Crystal & Space group & Functional & Calculated lowest direct bandgap [eV] \\
\hline
Sn$_3$S$_5$Se & P3m1 & LDA (VWN) & 0.997 \\